Simulation summary

- t-phase HfO$_{2}$ (P42/nmc) with 6.25% Tb (cation-site basis) and 1.56% compensating O vacancies (O-site basis), stress-free, one quasi-random Hf30Tb2O63 cell: r2SCAN+rVV10 mass per unit volume 10.450 g cm⁻³, effective frequency of the polar lattice vibrations 162 cm^-1
- rock-salt PbSe (Fm-3m), interstitial Cu: DD-RSH-CAM (remark: a lower state may be missing; this method missed its lab check) highest thermodynamically stable charge state 1 e, minimum stable charge q$_{min}$ 0.00 e
- decomposition of Rh(CH$_{2}$CHCH$_{2}$)(CO)$_{2}$* to Rh(CH$_{2}$CHCH)(CO)$_{2}$* + H* over Al/Rh-terminated RhAl(110) in the presence of coadsorbed C$_{2}$H$_{5}$ (4.0 nm⁻²), 1.01 nm² cell: harmonic transition-state theory on RPBE//rev-vdW-DF2 (remark: the barrier may be too high, as the path starts above the reactants' lowest state; the layer rearranges into a higher form than its reference, and a lower one may exist; may be too fast, as any rise to the separated fragments isn't counted) log10 of the probability of reaction per impinging gas molecule at 300 °C, provided the layer does not block it -23.8
- orthorhombic P (Cmce, #64), black-phosphorus-type structure, axes a < c < b, in tension along [100], other stresses relaxed: optB88-vdW (remark: the same calculation in r2SCAN+rVV10 missed its lab check; in r2SCAN+rVV10 an instability sets in before the peak) ideal tensile strength (first maximum of the true stress) 17.0 GPa
- gaseous PdCpF, name: (cyclopentadienyl)fluoropalladium: CCSD(T)//ωB97X-D3(BJ) (remark: not checked against measurements; a ground state's spin is unsure) first adiabatic ionization energy 7.82 eV, vertical electron affinity EA_v 1.73 eV, electron affinity (adiabatic) 2.10 eV
- SiOCN glass (H atomic fraction 11%, model stoichiometry Si$_{40}$O$_{40}$N$_{18}$C$_{10}$H$_{14}$), reaction Si-C + HBr → Si-Br + H-C of one molecule with one Si-C bond, at one 2.03 Å bond picked for a low transition state, with the attacked Si bonded to 1 O, 1 N and 2 C, and the leaving C to 4 Si at angles of 99°, 115° and 116° to the bond: transition-state theory on r2SCAN+rVV10 (remark: not checked against measurements; the glass is a bond-switching model; the highest of 2 saddles; no tunnelling or back reaction) log10 prefactor (s⁻¹, incl. ZPE term, 25 °C) 13.3, common logarithm of the rate constant in s⁻¹ at T = 400 °C, given a molecule neighboring the bond 3.2, base-10 logarithm of the per-bond reaction rate in s⁻¹ under equilibrium with the gas phase (p = 1 bar, T = 400 °C) 0.0, log10 prefactor (s⁻¹, incl. ZPE term, 400 °C) 12.8, common logarithm of the rate constant in s⁻¹ at T = 900 °C, given a molecule neighboring the bond 7.1, base-10 logarithm of the per-bond reaction rate in s⁻¹ under equilibrium with the gas phase (p = 1 bar, T = 900 °C) 2.5
- solid Lu(C13H28N3)3 (C13H28N3 has SMILES CC(C)N=C([N-]C(C)C)N(C(C)C)C(C)C), molecular crystal, space group P21/c, 4 formula units per primitive cell, hypothetical packing copied from the Ce analogue: rev-vdW-DF2 (remark: this method missed its lab check on differences between like compounds; this functional's sublimation energies depend on the pseudopotentials) static sublimation energy without vibrational contributions 180.3 kJ/mol, ΔH$_{subl}$ at 298 K (est., static energy less 2RT) 175.3 kJ/mol, negative of the intermolecular lattice energy 187.9 kJ/mol, conformational energy change from the in-crystal to the relaxed gas-phase geometry -7.7 kJ/mol
- trigonal CW$_{2}$ (P$\bar{3}$1m, #162), interstitial Cl, most stable site, Cl next to 8 C and 6 W: r2SCAN (remark: rough, from a coarse k-mesh) relaxation volume 14.4 Å³
- the aqueous conversion of [VO(C2H5O7P2)(OH)(H2O)2]²⁻ (distorted octahedral, doublet, ligand bound by 2 phosphoryl O, protonated at alcohol O and phosphoryl O) to [VO(C2H5O7P2)(OH)(H2O)]²⁻ (square pyramidal, doublet, ligand bound by 2 phosphoryl O, protonated at alcohol O and phosphoryl O), balanced by liquid water; ligand, in any protonation state: 1-hydroxyethane-1,1-diphosphonate: r2SCAN-D4/SMD//B3LYP-D4 with no outer waters (remark: not checked against measurements) ΔG° at 25 °C 4.7 kJ/mol
- monoclinic O$_{2}$Zr (P2$_{1}$/c, #14), O-Si pair (O$_\text{i}$–Si$_\text{Zr}$), charge +1, spin 1/2, about C1 symmetry, nucleus: O with 1 O at 1.32 Å and 2 Zr at 2.24 to 2.55 Å, 1.32 Å from the atom with the most spin: r2SCAN on HSE06 geometries (remark: in a test radical the isotropic part was over 25% off the all-electron value) ¹⁷O isotropic hyperfine coupling constant -41.8 MHz, axial component of the ¹⁷O hyperfine tensor, (A∥ − A$_{iso}$)/2 -59.4 MHz
- W5Si3 (I4/mcm), W5Si3-type structure, in tension along [110], other stresses relaxed: r2SCAN (remark: not checked against measurements; approximate; only a few wavevectors were tested) elastic-instability-limited theoretical strength (true stress) 25.8 GPa, tensile engineering strain at first instability 10.0 %
- Zn(N(CH$_{3}$)$_{2}$)(C$_{2}$H$_{5}$)(ads) → Zn(C$_{2}$H$_{5}$)(ads) + N(CH$_{3}$)$_{2}$(ads) on W(110): harmonic transition-state theory on optB88-vdW//rev-vdW-DF2 (remark: the same calculation in rev-vdW-DF2 missed its lab check on barriers; no saddle, as the path falls straight to the products) lg(k$_{fwd}$/s⁻¹) at 200 °C 12.4, lg(k$_{fwd}$/s⁻¹) at 300 °C 12.5, lg(k$_{fwd}$/s⁻¹) at 400 °C 12.5, lg(k$_{rev}$/s⁻¹) at 300 °C, site-normalised, unit coverages 7.9
- amorphous In-Ga-Zn-O (In:Ga:Zn = 2:1:1), O atom (neighbours Ga at 1.83 Å (which has 4 O), Ga at 1.95 Å (5 O), In at 2.16 Å (6 O)), defect-free, quenched sample 8, 1 eV broadening, energy scale calibrated to ZnO's measured peak: r2SCAN with half a core hole (remark: such values missed their lab check; a learned potential made the glass) oxygen K-edge photoabsorption onset (defined by σ reaching 0.25 Mb) 531.96 eV, center of mass of the O K-edge XAS spectrum between 528 and 548 eV 539.16 eV, 1st peak energy in O K-XANES (of 2 peaks) 534.2 eV, O K-edge NEXAFS peak energy (2nd peak out of 2) 539.9 eV
- hydrolysis of the Al–N bond in the AlN cluster model AlCl₂(H₂O)-NHAl(OH)₂(H₂O) by H2O in aqueous solution, neat H₂O, hydrolytic route, 3 added explicit H₂O: ωB97M-V/SMD//B3LYP-D4 (remark: this method missed its lab check; the metal has fewer neighbors than in many solids, so may react far more easily than its film; the metal may hold too few waters; ωB97M-V's barriers on metals are below measured ones; forms with a further bridge, which can be much lower, were left out) ΔG‡(25 °C, largest rise from reactants or any earlier minimum) 62.2 kJ/mol, log10 of the reaction rate per bond in 1/s from the Eyring equation for pure water at 25 °C 1.9
- Sc-substituted GaN (P63mc, Ga-site dopant fraction 6.25%, dopant concentration 2.7×10²¹ cm⁻³), periodic array of neutral dopants, at the undoped r2SCAN lattice, no spin-orbit coupling: TASK on r2SCAN geometries (remark: not checked against measurements) conduction band velocity normalized to the undoped band's at the level one electron per dopant would reach (corrected for the dopant array's band folding) 0.96, unfolded CB spectral weight at E$_{F}$ assuming 1 e⁻ per dopant 89 %, contribution of scandium orbitals to the conduction band at the hypothetical Fermi surface for one electron per dopant 4.3 %, host CB weight on the substitution site before doping (at E$_{F}$ for one electron per dopant) 2.3 %
- tetragonal SrTiO3 (I4/mcm), Ir on Ti's site, net spin 1 μB at charge 0 and 0 μB at charge -1: HSE06 (remark: the carrier changes its orbital on the way; depends on the cell's size; may include a distortion of the host itself; from an extrapolated curve; such barriers missed their lab check, and real ones can be far lower) hole capture barrier E$_{b}$ (classical, CCD, initial charge state q = -1) 0.38 eV
- reaction Zr(N(CH3)2)* + H* → Zr* + HN(CH3)2* on Al-terminated D023-ZrAl3(110): RPBE//rev-vdW-DF2 activation energy E$_{a}$ (reference: reactants adsorbed separately) 2.51 eV
- bond scission of adsorbed CH$_{2}$CHCH(CH$_{2}$)O that gives CH$_{2}$CHCHCH$_{2}$* and O* on iridium (100): harmonic transition-state theory on optB88-vdW//rev-vdW-DF2 (remark: the same calculation in rev-vdW-DF2 missed its lab check on barriers) lg(k$_{fwd}$/s⁻¹) at 200 °C 7.4, lg(k$_{fwd}$/s⁻¹) at 300 °C 8.5, lg(k$_{fwd}$/s⁻¹) at 400 °C 9.3, lg(k$_{rev}$/s⁻¹) at 300 °C, site-normalised, unit coverages 1.8
- clean InN (10$\bar{1}$0) facet, neutral Sc atom on In's site, 1.61 nm² cell: RPBE//r2SCAN+rVV10 (remark: r2SCAN+rVV10 missed its lab check) energy change on moving the atom from the sixth layer to the top layer 0.09 eV, segregation energy from the 6th to the 2nd atomic layer, negative if favorable -0.09 eV, subsurface segregation energy from layer 6 to layer 3, negative if favored 0.04 eV, layer-6-to-layer-4 segregation energy, negative values favour segregation 0.01 eV
- bixbyite In$_{2}$O$_{3}$ (Ia$\bar{3}$, #206), Ag atom occupying an In lattice site, charge +1, spin 1/2, on the In site with 6 O at a mean 2.18 Å, about Ci symmetry, nucleus: Ag with 6 O at 2.04 to 2.24 Å, part of the defect and with the most spin: r2SCAN on HSE06 geometries (remark: transition-metal guests' couplings missed their lab check; the orbital term is left out, and may be large) axial component b of the ¹⁰⁷Ag hyperfine tensor (A$_{∥}$ = A$_{iso}$ + 2b) -18.9 MHz
- (100)-oriented β-ZrF$_{4}$ surface, ligand transfer F* + In(CH3)3 → CH3* + InF(CH3)2, which hands CH3 to a top Zr atom (originally bonded to 6 F), 1.54 nm² cell: HSE06-D3(BJ)//r2SCAN+rVV10 (remark: r2SCAN+rVV10 missed its lab check on barriers; a lower path may exist; a more strongly bound state lies off this path) effective barrier including desorption, defined as the largest rise from any state to a later state 2.13 eV
- beta-Si$_{3}$N$_{4}$ (0001) surface, 6.0 NH$_{2}$/nm² + 6.0 NH/nm², reaction Ni(CO)4 → Ni(CO)3* + CO (neutral ligand's displacement), 1.50 nm² cell: r2SCAN+rVV10 Bader charge of the reacting N atom at the transition state -1.54 e, Bader charge of the reacting Ni atom at the transition state 0.60 e, Bader charge of the reacting C atom at the transition state 1.16 e
- Al(CH$_{3}$)$_{3}$ on Rh(211) precovered with C5HF6O2 (hfac) at 1.7 per nm², 1.78 nm² cell, hfac: hexafluoroacetylacetonate: RPBE//rev-vdW-DF2 (remark: the same calculation in rev-vdW-DF2 missed its lab check on clean surfaces; the layer rearranges into a higher form than its reference, and a lower one may exist; an adsorbed state may be short-lived; it may split as it lands; the layer has a lower arrangement that the search missed; the search may have missed a lower arrangement of the layer) E$_{ad}$ (negative = bound) 0.49 eV
- In2O3 (Ia-3) with P on 6.25% of the In sites (1.9×10²¹ cm⁻³), periodic array of neutral dopants, site beside 6 O, at the undoped r2SCAN lattice, site symmetry 2, no spin-orbit coupling: TASK on r2SCAN geometries (remark: not checked against measurements; the host is distorted throughout the cell; one dopant per cell can't show mixed charge states) number of conduction-band electrons per donor 2